{"formula": "4H-carborundum", "sg": "P6₃mc", "case": "initial space group P63mc, form 1", "xc": "GGA-PBE", "remark": "doubtful: it includes the strain energy of another functional's geometry", "total-energy difference E − E_P3m1 [meV atom⁻¹]": -540.2}
{"formula": "wurtzite zinc(II) sulfide", "xc": "PBE+D3(BJ)", "remark": "doubtful: it includes the strain energy of another functional's geometry", "total-energy difference E − E_P3m1 [meV atom⁻¹]": 2.86}
{"formula": "CuPt-ordered GaInAs₂", "xc": "RPBE", "remark": "doubtful: it includes the strain energy of another functional's geometry", "total-energy difference E − E_P3m1 [meV atom⁻¹]": -10.39}
{"formula": "SiGe", "sg": "P63/mmc", "xc": "LDA", "remark": "doubtful: it includes the strain energy of another functional's geometry", "total-energy difference E − E_P3m1 [meV atom⁻¹]": 262.0}
{"formula": "Cd₂SeTe", "sg": "R3m", "xc": "LDA", "remark": "doubtful: it includes the strain energy of another functional's geometry", "total-energy difference E − E_P3m1 [meV atom⁻¹]": -3.03}
{"formula": "Zn₂SSe", "sg": "P4̄m2", "xc": "PBE+D3", "remark": "doubtful: it includes the strain energy of another functional's geometry", "total-energy difference E − E_P3m1 [meV atom⁻¹]": -3.35}
{"formula": "CoRu", "sg": "Pm3̄m", "xc": "GGA-PBE", "remark": "doubtful: it includes the strain energy of another functional's geometry", "total-energy difference E − E_P3m1 [meV atom⁻¹]": 214.2}
{"formula": "zinc-blende SiSn", "xc": "LDA", "remark": "doubtful: it includes the strain energy of another functional's geometry", "total-energy difference E − E_P3m1 [meV atom⁻¹]": 0.55}